Simulation summary

| formula | system | method | remark | calculated ΔEg on doping (host-like band edges) [eV] |
|---|---|---|---|---|
| InAs (F-43m) with Sn on 6.25% of the In sites (1.1×10²¹ cm⁻³) | periodic array of neutral dopants, at the undoped r2SCAN+rVV10 lattice, no spin-orbit coupling | r2SCAN meta-GGA | the same calculation in HSE06 missed its lab check | -0.088 |
| 2H-MoS2:Ta (P63/mmc, 12.5% Mo-site substitution, [Ta] = 2.3×10²¹ cm⁻³) | bulk layered structure, periodically repeated neutral impurities, r2SCAN+rVV10 lattice of the pure host, spin-orbit coupling not included | TASK on r²SCAN+rVV10 geometries | the same calculation in HSE06 missed its lab check; the band edge that is followed isn't the host's outermost in this method | -0.167 |
| F-43m SiGe host with aluminum incorporated at 0.926% of the silicon lattice positions (2.2×10²⁰ cm⁻³) | ordered alloy, neutral dopants in a periodic supercell, undoped r2SCAN lattice parameters, without SOC | TASK on r²SCAN geometries | the same calculation in HSE06 missed its lab check | -0.022 |
| SnO2 (P42/mnm) with Sb on 6.25% of the Sn sites (1.7×10²¹ cm⁻³) | periodic array of neutral dopants, at the undoped r2SCAN lattice, no spin-orbit coupling | LAK on r²SCAN geometries | the same calculation in HSE06 missed its lab check | -0.202 |
| Al-doped Si (Fd-3m, 3.12 at.% substitutional Al, 1.5×10²¹ cm⁻³) | without spin-orbit coupling, periodic arrangement of neutral dopant atoms, undoped bulk r2SCAN cell dimensions | r2SCAN meta-GGA | the same calculation in HSE06 missed its lab check | -0.098 |
| Fd-3m Ge_(1−x)As_x with x = 0.781% (3.4×10²⁰ substitutional As atoms per cm³) | periodic dopants in charge state q = 0, undoped lattice parameters from r2SCAN, w/o SOC, CB edge taken as Ec(L) | HSE06 on r²SCAN geometries | this method missed its lab check; the band edge that is followed isn't the host's outermost in this method | -0.035 |
| Sb-doped Si (Fd-3m, 3.12 at.% substitutional Sb, 1.5×10²¹ cm⁻³) | without spin-orbit coupling, periodic arrangement of neutral dopant atoms, undoped bulk r2SCAN cell dimensions | LAK on r²SCAN geometries | the same calculation in HSE06 missed its lab check | -0.041 |
| germanium-doped P6₃mc ZnO with 2.08% substitution on the zinc sublattice (8.8×10²⁰ dopant atoms/cm³) | without spin-orbit coupling, periodic arrangement of neutral dopant atoms, undoped bulk r2SCAN cell dimensions | HSE06 on r²SCAN geometries | this method missed its lab check | -0.276 |
| SnO2 (P42/mnm) with Si on 4.17% of the Sn sites (1.1×10²¹ cm⁻³) | periodic array of neutral dopants, at the undoped r2SCAN lattice, no spin-orbit coupling | TASK on r²SCAN geometries | the same calculation in HSE06 missed its lab check | -0.212 |
| InP (F-43m) with Si on 1.56% of the P sites (3.1×10²⁰ cm⁻³) | periodic array of neutral dopants, at the undoped r2SCAN+rVV10 lattice, no spin-orbit coupling | r2SCAN meta-GGA | the same calculation in HSE06 missed its lab check | -0.063 |
| 3C-SiC:Bi (F-43m, [Bi] = 3.0×10²¹ cm⁻³, 6.25% of Si sites) | without spin-orbit coupling, periodic arrangement of neutral dopant atoms, undoped bulk r2SCAN cell dimensions | TASK on r²SCAN geometries | the same calculation in HSE06 missed its lab check | 0.005 |
| Si3Ge (space group P-4m2) in which Bi replaces 2.08% of the Si atoms (7.5×10²⁰ cm⁻³) | ordered alloy, periodic array of neutral dopants, site beside 2 Si and 2 Ge, at the undoped r2SCAN lattice, site symmetry mm2, no spin-orbit coupling | LAK on r²SCAN geometries | the same calculation in HSE06 missed its lab check; another form is close in energy, and other methods may prefer it | -0.013 |